Computed values

At the RPBE//r2SCAN+rVV10 level, the etch step (*Si)3Si• + HF(g) → (*Si)3SiF + H(g) (the dangling bond taking F from HF) on H-terminated Si(111) with one H per top-layer Si atom (cell area 1.15 nm²) (remark: not checked against measurements) shows an adsorption energy before reaction (negative if bound) of -0.03 eV and a reaction energy (from the separated reactants to the separated products) of 0.37 eV.
At the r2SCAN+rVV10 level, the etch step (*O)3SiF + ClF3(g) → (*O)2SiF2 + *OClF2 (ClF3 breaking the Si-O back bond) on amorphous SiO2 with 4.1 OH per nm² (at the Si that starts bonded to F at 1.59, O at 1.60, O at 1.61 and O at 1.63 Å, whose 1.63 Å bond breaks, 1.45 nm² cell) (remark: not checked against measurements; one patch of a glass that a learned potential made; one site of one small amorphous model; the reference surface relaxed to a lower form; the surface is metastable, as it has a lower form) shows an adsorption energy before reaction (negative if bound) of -0.76 eV and a reaction energy (from the separated reactants to the product) of -1.34 eV.
According to HSE06-D3(BJ)//r2SCAN+rVV10, the reaction SiHCl3(g) → SiHCl2* + Cl* (dissociative adsorption; the two halves go to the two atoms of one dimer) at whichever two nearby dimer atoms give the lowest path (bare Ge and bare Ge) on Si (001) (clean, 2x1, top 3 layers Ge) (surface supercell of 2.36 nm²) (remark: not checked against measurements) has an adsorption energy before reaction (negative if bound) of -0.56 eV and a reaction energy (from the separated reactants to the product) of -1.86 eV.